crystal; case; theory; remark; loss of infrared intensity per cell, expressed as that of a single line of equal height [km/mol]
a-SiO2 surface at a coverage of 4.1 OH/nm²; loss peak (mostly the rock of CH3 bonded to O) in the infrared difference spectrum (after less before, reacting groups only, field normal to the surface, 20 cm-1 line width) of the step O-H* + O-Hf(OMe)3* → (O)2Hf(OMe)2* + MeOH (earlier: Hf(OMe)4 monomer binds at O-H and loses OMe as MeOH), 1.5 nm² cell; r2SCAN+rVV10; "not checked against measurements; one small patch, and a learned potential made the glass; the product may have lower forms"; 150